Relaxed structures from a DFT study of these cases:
- P on Si's site with added H near the interface of HfO2/SiO2 on Si(001)
- P on Si's site near the interface of HfO2/SiO2 on Si(001)

They can include metastable forms and reference structures, such as a clean host or a free molecule. Learned potentials proposed many of the starting structures, and made any amorphous part.

A periodic cell (H5Hf33O130PSi121, charge +1, net moment 1 μB), relaxed in r2SCAN:
290
Lattice="10.8885 0 0 0 10.8885 0 1.0762 -0.3654 37.9438" pbc="T T T"
O 2.917 2.645 0.138
O 8.39 8.026 0.205
Si 9.514 9.2 0.242
Si 4.081 3.787 0.26
Si 2.057 6.975 0.332
Si 1.639 1.662 0.382
Si 4.173 9.307 0.39
Si 7.563 1.728 0.521
Si 7.257 6.895 0.475
Si 9.245 3.503 0.573
Si 0.306 8.075 1.525
Si 5.734 2.707 1.63
Si 2.887 10.86 1.585
Si 3.076 5.386 1.696
Si 5.697 8.118 1.732
Si 8.533 10.838 1.688
Si 0.157 2.686 1.838
Si 8.371 5.301 1.776
Si 4.339 1.292 2.945
Si 1.627 4.07 3.047
Si 9.854 6.708 2.97
Si 1.605 9.443 2.977
Si 7.103 9.49 3.025
Si 6.998 4.013 3.137
Si 4.411 6.709 3.098
Si 9.847 1.205 3.167
Si 2.999 2.648 4.359
Si 8.421 2.615 4.426
Si 0.282 5.399 4.425
Si 2.991 8.091 4.368
Si 8.474 8.079 4.352
Si 5.7 10.829 4.367
Si 5.714 5.371 4.516
Si 0.325 10.746 4.473
Si 4.371 9.437 5.739
Si 1.682 1.274 5.767
Si 7.064 1.263 5.766
Si 4.332 3.978 5.786
Si 9.814 3.989 5.756
Si 1.656 6.738 5.762
Si 7.132 6.738 5.781
Si 9.815 9.399 5.778
Si 0.293 2.623 7.129
Si 5.716 2.621 7.13
Si 2.991 5.358 7.135
Si 8.477 5.353 7.142
Si 0.299 8.058 7.142
Si 5.745 8.089 7.136
Si 3.03 10.791 7.133
Si 8.448 10.787 7.11
Si 4.408 1.232 8.495
Si 9.808 1.251 8.481
Si 1.659 3.981 8.496
Si 7.087 3.983 8.469
Si 4.364 6.712 8.485
Si 9.863 6.687 8.504
Si 1.649 9.431 8.485
Si 7.138 9.427 8.499
Si 3.041 2.6 9.826
Si 8.434 2.613 9.838
Si 5.736 5.347 9.836
Si 0.314 5.327 9.886
Si 3.005 8.081 9.864
Si 8.527 8.07 9.857
Si 5.783 10.773 9.868
Si 11.155 10.757 9.857
Si 1.673 1.217 11.143
Si 7.132 6.715 11.146
Si 7.117 1.247 11.249
Si 4.406 3.947 11.192
Si 9.791 3.969 11.187
Si 1.632 6.74 11.25
Si 4.416 9.415 11.207
Si 9.849 9.405 11.312
Si 3.062 -0.091 12.53
Si 11.159 2.545 12.459
Si 3.057 5.358 12.502
Si 8.441 5.363 12.543
Si 5.769 2.612 12.617
Si 5.799 8.035 12.559
Si 11.204 8.045 12.747
Si 8.434 10.756 12.657
P 4.814 6.277 13.593
Si 1.597 3.995 13.719
Si 7.235 3.903 13.925
Si 9.938 1.133 13.95
Si 4.369 1.28 13.952
Si 9.667 6.702 14.033
Si 1.935 9.329 13.979
Si 7.031 9.448 14.082
H 6.53 4.58 15.039
Si 2.697 2.486 15.089
Si 10.972 5.096 15.11
Si 0.726 0.036 15.216
Si 8.865 2.777 15.209
Si 5.262 10.483 15.321
Si 8.081 7.844 15.503
O 1.68 1.308 15.58
O 9.973 3.907 15.696
Si 3.548 8.795 15.733
Si 5.014 6.886 15.751
O 6.636 7.138 15.879
H 0.894 5.735 16.169
O 3.046 3.319 16.434
O 8.123 2.183 16.539
H 5.807 0.096 16.615
O 11.232 10.287 16.671
O 4.721 5.745 16.852
O 8.832 8.087 16.942
O 2.614 8.919 17.088
O 6.404 3.808 17.63
Si 1.231 9.461 17.768
O 9.999 5.943 17.929
Si 7.719 2.882 17.958
Si 2.542 3.382 17.98
O 1.015 3.986 18.07
Si 5.192 4.8 18.09
Si 9.728 7.519 18.193
O 11.169 8.25 18.245
O 9.116 3.57 18.463
O 2.608 1.889 18.574
Si 10.442 4.53 18.625
O 3.783 4.201 18.661
O 7.17 1.808 19.023
O 1.685 10.348 19.023
O 5.88 5.658 19.273
O 8.931 7.775 19.605
Si 1.971 0.911 19.686
O 11.416 1.58 20.028
O 6.584 10.277 19.978
O 10.662 4.815 20.186
O 9.03 0.558 20.308
Si 7.408 0.783 20.256
Si 6.32 5.337 20.802
O 2.89 0.756 20.988
Si 10.261 1.245 21.081
O 7.775 4.709 21.082
Si 9.152 8.121 21.187
Hf 5.943 8.99 21.314
O 5.223 4.306 21.441
O 6.312 6.832 21.461
O 10.329 9.099 21.47
O 3.195 5.907 21.626
O 7.015 1.359 21.7
Hf 9.67 4.626 21.825
O 4.094 8.39 21.874
O 9.906 2.593 21.972
O 7.815 8.72 22.011
O 9.293 6.738 22.083
O 1.498 7.862 22.097
O 2.802 3.29 22.217
Si 3.83 4.525 22.198
Si 2.954 7.334 22.335
O 10.825 0.407 22.35
O 5.299 10.448 22.587
Hf 3.134 1.199 22.908
O 11.247 4.955 23.137
Hf 11.503 9.376 23.076
Hf 7.52 6.785 23.294
O 2.496 10.101 23.33
Hf 6.483 0.992 23.592
O 1.488 1.933 23.718
O 4.872 2.148 23.67
O 3.763 4.8 23.839
O 6.413 5.173 23.769
O 8.801 4.973 23.924
Hf 10.343 1.665 23.993
O 8.314 2.096 24.044
O 3.268 7.357 24.015
O 5.82 7.755 24.013
Hf 4.365 9.322 24.11
Hf 1.803 3.945 24.169
O 11.388 7.937 24.598
O 10.579 -0.181 24.731
Hf 10.36 6.137 24.72
O 8.658 7.538 24.785
O 6.168 10.234 24.882
Hf 7.434 3.739 24.962
Hf 4.985 6.069 24.959
O 3.679 0.487 25.1
O 10.946 3.214 25.264
O 1.317 5.599 25.462
O 6.513 1.753 25.631
O 5.546 4.164 25.841
O 2.675 3.11 25.877
Hf 2.075 7.434 25.942
Hf 4.546 2.338 25.994
O 3.656 8.855 26.008
O 6.642 6.339 26.316
O 3.687 6.132 26.49
O 8.553 9.806 26.526
O 9.736 6.081 26.606
Hf 6.737 -0.218 26.758
Hf 8.232 7.642 26.786
O 1.188 9.188 26.849
Hf 10.45 10.509 26.762
O 1.415 0.863 26.856
O 7.949 3.813 26.867
Hf 2.961 10.531 26.895
O 9.886 1.548 26.984
Hf 0.9 2.799 27.127
O 4.721 0.724 27.406
O 6.441 8.826 27.57
Hf 6.428 4.901 27.818
O 1.83 6.994 28.04
O 4.974 3.3 28.067
O 9.864 7.985 28.084
O 7.305 1.095 28.213
O 10.351 3.978 28.198
Hf 8.826 2.554 28.347
O 2.255 3.844 28.297
Hf 3.206 5.616 28.449
O 7.93 6.169 28.53
Hf 9.868 5.906 28.755
O 5.132 6.311 28.823
O 2.703 9.742 28.852
O 10.557 10.409 28.858
Hf 11.62 8.58 28.969
Hf 5.623 1.756 29.227
O 0.899 1.931 29.34
O 7.223 3.485 29.384
Hf 5.725 8.272 29.38
O 5.397 10.451 29.717
O 3.704 1.497 29.881
O 11.03 6.966 30.113
O 9.244 1.942 30.25
Hf 2.356 2.989 30.176
O 2.926 5.12 30.359
O 7.325 8.154 30.382
Hf 3.557 10.35 30.5
Hf 10.861 0.552 30.566
O 9.485 4.697 30.745
O 4.338 8.429 30.849
O 11.744 9.399 30.877
O 5.807 2.526 31.224
Hf 7.882 3.273 31.366
O 1.919 0.873 31.596
O 1.031 3.725 31.605
Si 10.545 4.518 31.942
Si 7.672 8.418 31.937
O 3.463 3.383 32.075
O 7.049 4.955 32.074
Hf 11.128 7.881 32.117
O 2.357 7.222 32.249
O 9.137 7.872 32.213
O 9.848 0.136 32.253
O 7.429 9.978 32.259
Hf 2.477 5.195 32.427
Si 4.799 2.607 32.506
O 7.767 1.733 32.609
O 11.2 5.826 32.617
O 3.192 9.842 32.669
O 6.469 7.617 32.784
Si 8.37 0.27 32.882
O 4.238 1.124 32.891
O 4.703 5.953 32.937
Hf 4.027 7.954 32.937
Si 2.726 0.48 32.972
O 9.765 3.578 33.053
Si 6.351 5.956 33.095
O 5.423 3.314 33.84
O 11.188 8.706 33.928
O 1.917 0.759 34.308
O 2.42 5.18 34.393
O 8.235 0.056 34.505
O 7.17 5.836 34.508
Si 9.983 3.419 34.705
O 3.396 7.608 34.805
O 11.505 2.863 35.071
O 3.482 2.525 35.34
O 8.793 2.488 35.252
O 9.634 4.89 35.27
O 9.253 7.445 35.252
Si 10.755 8.108 35.348
Si 1.954 1.935 35.43
Si 5.109 2.779 35.358
Si 2.434 6.429 35.413
Si 7.809 1.222 35.531
O 6.197 1.556 35.517
Si 8.482 6.035 35.456
O 11.819 6.95 35.734
O 5.45 3.776 36.613
O 10.82 9.186 36.602
O 1.879 1.23 36.897
O 2.882 5.842 36.872
O 8.171 0.733 37.027
O 7.879 5.944 36.969
H 5.906 9.511 37.128
H 10.821 3.581 37.201
O 4.172 7.801 37.869

A periodic cell (H5Hf33O130PSi121), relaxed in r2SCAN:
290
Lattice="10.8885 0 0 0 10.8885 0 1.0762 -0.3654 37.9438" pbc="T T T"
O 2.918 2.641 0.113
O 8.388 8.024 0.18
Si 4.08 3.785 0.271
Si 2.054 6.979 0.348
Si 9.512 9.2 0.253
Si 1.641 1.661 0.391
Si 4.167 9.306 0.4
Si 7.56 1.728 0.537
Si 7.255 6.899 0.484
Si 9.24 3.502 0.584
Si 0.302 8.077 1.526
Si 5.731 2.708 1.632
Si 2.883 10.86 1.588
Si 3.075 5.386 1.696
Si 5.695 8.119 1.734
Si 8.532 10.836 1.69
Si 0.16 2.688 1.837
Si 8.367 5.305 1.777
Si 4.336 1.292 2.954
Si 9.851 6.71 2.979
Si 1.603 9.443 2.985
Si 7.101 9.492 3.034
Si 6.996 4.014 3.142
Si 1.626 4.073 3.056
Si 4.412 6.708 3.104
Si 9.849 1.206 3.17
Si 8.421 2.615 4.423
Si 2.998 2.65 4.36
Si 0.282 5.402 4.426
Si 2.992 8.09 4.366
Si 8.472 8.081 4.354
Si 5.698 10.83 4.369
Si 5.715 5.373 4.518
Si 0.325 10.748 4.475
Si 4.368 9.438 5.744
Si 1.682 1.278 5.773
Si 7.062 1.267 5.769
Si 4.33 3.981 5.791
Si 9.811 3.992 5.76
Si 1.655 6.742 5.767
Si 7.131 6.742 5.789
Si 9.812 9.402 5.782
Si 0.292 2.628 7.126
Si 5.716 2.625 7.129
Si 2.989 5.361 7.133
Si 8.476 5.355 7.141
Si 0.3 8.063 7.139
Si 5.743 8.092 7.136
Si 3.029 10.794 7.131
Si 8.444 10.79 7.107
Si 4.41 1.232 8.497
Si 9.806 1.254 8.481
Si 1.659 3.983 8.5
Si 7.085 3.988 8.474
Si 4.361 6.713 8.491
Si 9.867 6.688 8.505
Si 1.649 9.434 8.49
Si 7.137 9.429 8.503
Si 3.043 2.601 9.821
Si 8.433 2.616 9.833
Si 5.735 5.35 9.835
Si 8.531 8.071 9.848
Si 0.315 5.329 9.885
Si 3.003 8.084 9.863
Si 5.783 10.775 9.868
Si 11.153 10.762 9.852
Si 1.665 1.228 11.142
Si 7.127 6.729 11.144
Si 4.396 3.958 11.194
Si 9.785 3.974 11.187
Si 4.41 9.423 11.213
Si 7.113 1.258 11.251
Si 1.628 6.747 11.256
Si 9.843 9.414 11.31
Si 3.055 -0.082 12.52
Si 11.156 2.554 12.452
Si 3.056 5.371 12.501
Si 8.431 5.368 12.533
Si 5.795 8.038 12.549
Si 5.766 2.625 12.615
Si 11.195 8.055 12.741
Si 8.429 10.764 12.653
P 4.867 6.226 13.572
Si 1.599 3.999 13.717
Si 9.946 1.13 13.948
Si 4.368 1.283 13.947
Si 7.247 3.901 13.927
Si 9.662 6.702 14.028
Si 1.932 9.335 13.975
Si 7.029 9.45 14.076
Si 2.698 2.486 15.078
H 6.567 4.572 15.061
Si 10.968 5.096 15.097
Si 0.734 0.039 15.207
Si 8.876 2.775 15.195
Si 5.258 10.48 15.31
Si 8.076 7.845 15.489
O 1.681 1.314 15.592
O 9.975 3.909 15.708
Si 5.012 6.88 15.715
Si 3.545 8.788 15.714
O 6.633 7.143 15.882
H 0.886 5.739 16.16
O 3.054 3.316 16.431
O 8.132 2.186 16.537
H 5.793 0.104 16.607
O 11.234 10.295 16.67
O 4.724 5.753 16.844
O 8.828 8.088 16.939
O 2.617 8.914 17.084
O 6.405 3.808 17.639
Si 1.236 9.464 17.755
Si 7.724 2.883 17.946
O 10.003 5.95 17.938
Si 2.549 3.385 17.969
O 1.019 3.984 18.074
Si 5.191 4.808 18.075
Si 9.728 7.528 18.181
O 11.166 8.262 18.252
O 9.115 3.575 18.473
O 2.618 1.897 18.583
Si 10.446 4.531 18.614
O 3.785 4.209 18.657
O 7.182 1.809 19.021
O 1.694 10.348 19.018
O 5.878 5.659 19.271
O 8.933 7.779 19.605
Si 1.974 0.91 19.677
O 11.418 1.576 20.027
O 6.587 10.28 19.982
O 10.663 4.81 20.183
O 9.031 0.552 20.321
Si 7.411 0.788 20.253
Si 6.316 5.336 20.796
O 2.886 0.755 20.991
Si 10.266 1.243 21.081
O 7.772 4.714 21.094
Si 9.152 8.118 21.184
Hf 5.945 8.986 21.305
O 5.222 4.304 21.442
O 6.305 6.829 21.463
O 10.323 9.099 21.485
O 3.194 5.907 21.629
O 7.013 1.363 21.699
Hf 9.673 4.626 21.815
O 4.096 8.39 21.885
O 9.91 2.591 21.975
O 7.811 8.713 22.009
O 9.297 6.737 22.085
O 1.499 7.863 22.101
O 2.8 3.29 22.22
Si 3.829 4.524 22.197
Si 2.953 7.333 22.338
O 10.835 0.408 22.352
O 5.305 10.442 22.585
Hf 3.132 1.198 22.904
O 11.246 4.953 23.14
Hf 11.503 9.378 23.08
Hf 7.519 6.776 23.287
O 2.499 10.1 23.335
Hf 6.483 0.99 23.588
O 1.49 1.931 23.723
O 4.872 2.144 23.668
O 3.763 4.798 23.84
O 6.411 5.168 23.772
O 8.8 4.971 23.928
Hf 10.344 1.665 23.991
O 8.314 2.093 24.046
O 3.267 7.354 24.019
O 5.821 7.748 24.019
Hf 4.37 9.318 24.108
Hf 1.803 3.944 24.171
O 11.387 7.936 24.601
O 10.579 -0.181 24.733
Hf 10.358 6.136 24.718
O 8.654 7.534 24.783
O 6.17 10.231 24.882
Hf 7.435 3.736 24.962
Hf 4.985 6.065 24.962
O 3.681 0.487 25.105
O 10.947 3.211 25.267
O 1.316 5.599 25.462
O 6.513 1.749 25.63
O 5.547 4.161 25.843
O 2.677 3.11 25.879
Hf 2.076 7.432 25.944
Hf 4.546 2.334 25.996
O 3.657 8.854 26.008
O 6.641 6.335 26.32
O 3.686 6.129 26.492
O 8.554 9.804 26.526
O 9.736 6.081 26.605
Hf 6.737 -0.219 26.758
Hf 8.232 7.639 26.785
Hf 10.451 10.507 26.765
O 1.417 0.86 26.856
O 7.95 3.81 26.867
O 1.189 9.186 26.851
Hf 2.963 10.527 26.897
O 9.888 1.545 26.988
Hf 0.902 2.796 27.13
O 4.724 0.72 27.408
O 6.44 8.826 27.571
Hf 6.43 4.897 27.82
O 1.834 6.995 28.041
O 4.977 3.295 28.067
O 9.863 7.984 28.084
O 7.307 1.094 28.213
O 10.353 3.978 28.196
O 2.257 3.843 28.298
Hf 8.829 2.553 28.351
Hf 3.207 5.615 28.453
O 7.93 6.167 28.531
Hf 9.869 5.904 28.758
O 5.134 6.308 28.824
O 2.704 9.744 28.855
O 10.558 10.408 28.86
Hf 11.62 8.578 28.973
Hf 5.626 1.754 29.233
O 0.901 1.929 29.339
O 7.226 3.484 29.386
Hf 5.725 8.27 29.382
O 5.402 10.453 29.721
O 3.705 1.497 29.878
O 11.032 6.962 30.11
O 9.248 1.942 30.25
Hf 2.357 2.988 30.18
O 2.928 5.117 30.36
O 7.324 8.153 30.382
Hf 3.561 10.351 30.505
Hf 10.863 0.55 30.569
O 9.488 4.698 30.741
O 4.337 8.429 30.846
O 11.74 9.396 30.878
O 5.805 2.53 31.224
Hf 7.884 3.273 31.372
O 1.92 0.869 31.593
O 1.03 3.722 31.605
Si 10.545 4.515 31.942
Si 7.673 8.412 31.938
O 3.462 3.379 32.076
O 7.049 4.956 32.071
Hf 11.13 7.88 32.129
O 2.359 7.218 32.247
O 9.138 7.864 32.205
O 9.848 0.136 32.252
O 7.434 9.973 32.259
Hf 2.478 5.192 32.437
Si 4.799 2.605 32.511
O 7.763 1.726 32.597
O 11.202 5.823 32.615
O 3.189 9.838 32.666
O 6.468 7.615 32.783
Si 8.37 0.267 32.886
O 4.24 1.117 32.877
O 4.704 5.951 32.936
Hf 4.026 7.95 32.945
Si 2.726 0.477 32.974
O 9.758 3.577 33.047
Si 6.352 5.953 33.1
O 5.424 3.31 33.842
O 11.181 8.709 33.929
O 1.915 0.756 34.306
O 2.425 5.183 34.395
O 8.232 0.057 34.505
O 7.171 5.834 34.507
Si 9.98 3.417 34.708
O 3.394 7.606 34.801
O 11.503 2.857 35.058
O 8.783 2.489 35.236
O 9.25 7.445 35.239
O 3.479 2.523 35.322
O 9.633 4.891 35.26
Si 1.953 1.931 35.435
Si 5.107 2.777 35.368
Si 2.433 6.428 35.425
Si 10.75 8.111 35.356
Si 7.806 1.221 35.541
O 6.194 1.549 35.51
Si 8.481 6.035 35.464
O 11.814 6.947 35.717
O 5.45 3.775 36.613
O 10.822 9.186 36.603
O 1.881 1.226 36.895
O 2.877 5.846 36.878
O 8.176 0.739 37.029
O 7.878 5.943 36.97
H 5.901 9.51 37.136
H 10.801 3.568 37.201
O 4.169 7.801 37.862

A periodic cell (H5Hf33O130PSi121, charge +1, net moment 1 μB), relaxed in r2SCAN:
290
Lattice="10.8885 0 0 0 10.8885 0 1.0762 -0.3654 37.9438" pbc="T T T"
O 2.919 2.643 0.136
O 8.389 8.028 0.207
Si 4.08 3.788 0.277
Si 9.511 9.205 0.262
Si 1.638 1.666 0.394
Si 2.053 6.98 0.353
Si 4.171 9.307 0.408
Si 7.559 1.732 0.543
Si 7.252 6.903 0.49
Si 9.24 3.503 0.592
Si 0.302 8.077 1.531
Si 5.73 2.709 1.64
Si 2.881 10.861 1.589
Si 3.073 5.386 1.703
Si 5.694 8.117 1.746
Si 8.529 10.837 1.699
Si 0.158 2.685 1.847
Si 8.364 5.305 1.781
Si 4.336 1.288 2.955
Si 9.851 6.706 2.98
Si 1.604 9.441 2.987
Si 7.101 9.489 3.041
Si 6.997 4.013 3.147
Si 1.626 4.069 3.061
Si 4.41 6.703 3.112
Si 9.847 1.203 3.178
Si 2.997 2.643 4.362
Si 8.418 2.611 4.427
Si 0.28 5.397 4.428
Si 2.988 8.085 4.369
Si 8.473 8.074 4.356
Si 5.695 10.825 4.373
Si 5.714 5.366 4.525
Si 0.324 10.741 4.478
Si 4.366 9.429 5.745
Si 1.681 1.268 5.774
Si 7.06 1.26 5.771
Si 4.332 3.967 5.793
Si 9.81 3.985 5.761
Si 1.653 6.735 5.768
Si 7.134 6.733 5.792
Si 9.813 9.394 5.784
Si 0.289 2.619 7.124
Si 5.711 2.606 7.136
Si 8.475 5.342 7.147
Si 2.992 5.353 7.127
Si 0.296 8.053 7.143
Si 5.745 8.085 7.135
Si 3.025 10.78 7.133
Si 8.445 10.783 7.106
Si 4.404 1.209 8.506
Si 9.806 1.244 8.48
Si 1.661 3.974 8.487
Si 7.083 3.968 8.476
Si 4.367 6.702 8.483
Si 9.862 6.681 8.509
Si 1.645 9.422 8.494
Si 7.134 9.428 8.501
Si 3.028 2.582 9.812
Si 8.426 2.593 9.839
Si 5.73 5.333 9.831
Si 8.524 8.074 9.847
Si 0.322 5.318 9.874
Si 3.012 8.069 9.856
Si 5.781 10.756 9.887
Si 11.15 10.755 9.856
Si 1.665 1.213 11.15
Si 7.143 6.703 11.13
Si 4.401 3.915 11.176
Si 9.801 3.95 11.163
Si 1.65 6.727 11.241
Si 4.412 9.386 11.23
Si 7.111 1.236 11.274
Si 9.839 9.409 11.312
Si 3.078 -0.08 12.524
Si 11.134 2.53 12.456
Si 3.035 5.301 12.488
Si 8.451 5.344 12.503
Si 5.78 2.636 12.632
Si 5.794 7.972 12.57
Si 11.226 8.056 12.706
Si 8.418 10.737 12.685
P 4.864 6.112 13.596
Si 1.57 3.967 13.728
Si 7.132 4.059 13.933
Si 9.865 1.189 13.971
Si 4.37 1.297 13.963
Si 9.716 6.697 13.968
Si 1.898 9.376 13.953
Si 6.986 9.411 14.109
Si 2.684 2.481 15.098
Si 10.961 5.098 15.107
Si 0.678 0.071 15.217
Si 8.757 2.877 15.209
Si 5.257 10.502 15.345
H 6.941 5.847 15.447
Si 8.19 7.84 15.436
O 1.67 1.304 15.611
O 9.912 3.954 15.701
Si 4.901 6.849 15.696
O 6.753 6.808 15.726
Si 3.522 8.848 15.704
H 0.87 5.742 16.173
O 3.029 3.335 16.437
O 8.068 2.213 16.535
H 5.801 0.092 16.647
O 11.197 10.272 16.654
O 4.726 5.795 16.893
O 8.778 8.052 16.946
O 2.587 8.891 17.06
O 6.372 3.828 17.647
Si 1.205 9.449 17.744
O 9.964 5.934 17.94
Si 7.683 2.884 17.97
Si 2.509 3.387 17.979
O 0.98 3.981 18.069
Si 5.161 4.81 18.128
Si 9.701 7.507 18.204
O 11.139 8.241 18.224
O 9.084 3.563 18.473
O 2.584 1.894 18.569
Si 10.411 4.521 18.639
O 3.741 4.221 18.665
O 7.136 1.795 19.018
O 1.676 10.34 18.986
O 5.849 5.662 19.308
O 8.906 7.78 19.608
Si 1.947 0.898 19.666
O 11.391 1.551 20.022
O 6.563 10.263 19.983
O 10.637 4.807 20.196
O 9.006 0.55 20.308
Si 7.384 0.771 20.254
Si 6.311 5.323 20.833
O 2.874 0.733 20.96
Si 10.24 1.228 21.088
O 7.763 4.681 21.079
Si 9.134 8.113 21.198
Hf 5.93 8.973 21.329
O 5.216 4.285 21.462
O 6.314 6.814 21.494
O 10.328 9.074 21.47
O 6.995 1.357 21.695
O 3.193 5.889 21.654
Hf 9.651 4.613 21.846
O 4.082 8.371 21.868
O 9.899 2.582 21.971
O 7.807 8.721 22.023
O 9.266 6.726 22.083
O 1.484 7.828 22.126
O 2.792 3.273 22.216
Si 3.822 4.504 22.219
O 10.8 0.387 22.355
Si 2.948 7.319 22.358
O 5.304 10.427 22.599
Hf 3.098 1.168 22.879
O 11.235 4.953 23.142
Hf 11.488 9.354 23.093
Hf 7.516 6.777 23.33
O 2.479 10.08 23.303
Hf 6.5 0.978 23.591
O 1.475 1.918 23.711
O 4.849 2.115 23.655
O 6.408 5.151 23.8
O 3.761 4.762 23.863
O 8.794 4.982 23.941
Hf 10.334 1.644 24.009
O 8.316 2.093 24.044
O 3.277 7.348 24.034
O 5.816 7.752 24.033
Hf 4.356 9.316 24.133
Hf 1.774 3.94 24.176
O 11.393 7.938 24.629
O 10.575 -0.197 24.745
Hf 10.362 6.144 24.738
O 8.665 7.559 24.795
O 6.152 10.251 24.905
Hf 7.431 3.733 25.01
Hf 4.984 6.053 24.983
O 3.651 0.454 25.059
O 10.933 3.201 25.268
O 1.317 5.594 25.466
O 6.515 1.77 25.602
Hf 4.498 2.312 25.812
O 2.652 3.104 25.883
O 5.528 4.133 25.9
Hf 2.088 7.423 25.991
O 3.658 8.873 26.031
O 6.651 6.349 26.32
O 3.695 6.133 26.498
O 8.54 9.848 26.538
O 9.73 6.084 26.613
Hf 6.741 -0.182 26.781
O 1.399 0.863 26.846
Hf 8.237 7.669 26.799
Hf 10.456 10.502 26.791
O 7.941 3.836 26.901
O 1.211 9.197 26.868
Hf 2.954 10.554 26.92
O 9.869 1.541 27.008
Hf 0.88 2.8 27.153
O 4.651 0.906 27.37
O 6.444 8.862 27.563
Hf 6.45 4.973 27.883
O 9.902 8.015 28.048
O 1.88 6.985 28.064
O 7.235 1.182 28.207
O 10.335 3.988 28.204
O 2.199 3.861 28.308
Hf 8.823 2.565 28.375
O 4.874 3.638 28.356
Hf 3.292 5.563 28.471
O 7.956 6.234 28.553
Hf 9.889 5.923 28.76
O 5.16 6.416 28.839
O 2.71 9.786 28.867
O 10.57 10.41 28.873
Hf 11.656 8.581 28.981
Hf 5.568 1.916 29.215
O 0.887 1.938 29.343
O 7.248 3.533 29.405
Hf 5.728 8.356 29.396
O 5.375 10.511 29.66
O 3.694 1.547 29.897
O 11.025 6.988 30.115
Hf 2.332 3.022 30.188
O 9.238 1.944 30.265
O 2.895 5.155 30.368
O 7.337 8.22 30.382
Hf 3.571 10.4 30.518
Hf 10.864 0.555 30.582
O 9.496 4.714 30.753
O 4.359 8.499 30.881
O 11.756 9.413 30.886
O 5.818 2.546 31.237
Hf 7.893 3.291 31.395
O 1.909 0.898 31.602
O 1.03 3.741 31.635
Si 7.674 8.446 31.945
Si 10.547 4.543 31.96
O 3.474 3.42 32.068
O 7.046 4.972 32.084
Hf 11.129 7.908 32.139
O 9.139 7.896 32.215
O 9.847 0.141 32.264
O 2.363 7.25 32.257
O 7.422 10.001 32.285
Hf 2.484 5.224 32.446
Si 4.798 2.632 32.512
O 7.775 1.752 32.632
O 11.203 5.854 32.625
O 3.177 9.869 32.689
O 6.472 7.636 32.78
Si 8.373 0.286 32.904
O 4.227 1.147 32.875
O 4.7 5.981 32.945
Si 2.713 0.506 32.984
Hf 4.024 7.986 32.96
O 9.754 3.608 33.066
Si 6.349 5.979 33.103
O 5.42 3.329 33.851
O 11.183 8.728 33.944
O 1.903 0.79 34.314
O 2.419 5.202 34.407
O 8.245 0.073 34.524
O 7.165 5.86 34.515
Si 9.976 3.442 34.724
O 3.391 7.627 34.82
O 11.501 2.89 35.082
O 3.479 2.542 35.342
O 8.788 2.508 35.264
O 9.627 4.913 35.282
O 9.246 7.466 35.258
Si 1.948 1.959 35.445
Si 5.108 2.792 35.372
Si 2.43 6.447 35.433
Si 10.748 8.127 35.367
Si 7.809 1.238 35.55
O 6.196 1.567 35.519
Si 8.473 6.058 35.471
O 11.812 6.966 35.74
O 5.45 3.784 36.627
O 10.816 9.201 36.62
O 1.875 1.246 36.905
O 2.874 5.852 36.886
O 8.167 0.748 37.042
O 7.867 5.962 36.979
H 5.911 9.509 37.148
H 10.809 3.573 37.215
O 4.172 7.8 37.88
